Simulation summary

* Al5P3As2 (C2), neutral point defect V_P (site 2 of 2), 30-atom cell: r²SCAN+D3(BJ)-ATM cell spin magnetic moment 1 Bohr magnetons, maximum site-projected spin moment 0.070 Bohr magnetons
* La2InGe (Amm2), neutral point defect V_La (next to 4 Ge and 3 In), 28-atom cell: DFT-r2SCAN density of states within about 0.4 eV of the Fermi energy 0.750 states/eV per atom
* Ca2Ir3RhP4 (C222), point defect As_P (site 1 of 3), 1 in 12: DFT-r2SCAN density of states within about 0.4 eV of the Fermi energy 0.411 states/eV per atom
* manganese aluminum (Pm-3m), point defect In_Mn, 1 in 16: PBEsol+DMFT highest long-lived on-site d-electron moment in the paramagnetic (PM) phase 2.765 Bohr magnetons, instantaneous d-shell moment (maximum over sites) 3.088 Bohr magnetons
* low-temperature orthorhombic sodium cyanide (Pmmn), (001) face, 19.4 Å film: MS1 (remark: doubtful: it includes the strain energy of another functional's geometry) E_surf 0.47 J/m2
* AlB2N3 (P6_3/mcm), 2D sheet, 3 layers: rVV10 EA 2.24 eV
* Ti5In2Sb (I4/mmm), neutral point defect Sb_i, 32-atom cell, from the pure elements: DFT-PBEsol defect formation enthalpy ΔH_f 3.63 eV
* BaLa2Te4 (Cmcm), Bi substituting for Te (next to 2 Ba and 2 La), 1 in 16: optB86b-vdW cell spin magnetic moment 1.001 Bohr magnetons, maximum site-projected spin moment 0.431 Bohr magnetons
* β′-Mg9Si5: DFT-HSE06 density of states within about 0.4 eV of the Fermi energy 0.044 states/eV per atom
* UCuBi2 (P4/nmm), (100) surface, 4.5 Å film: DFT (LDA) (remark: not the ground state) density of states within about 0.2 eV of the Fermi energy 2.936 states/eV per atom, spin polarization near E_F 68.15 %, maximum site-projected spin moment 1.823 Bohr magnetons
* Ti3Pt2NiSi3 (P3m1), neutral point defect V_Pt (site 2 of 2), 36-atom cell, from the pure elements: optB88-vdW (remark: doubtful: it includes the strain energy of another functional's geometry) defect formation enthalpy ΔH_f 2.60 eV
* Nb8Fe (Fmmm), (001) face, 6.8 Å film: DFT-HSE06 computed band gap 0.00 eV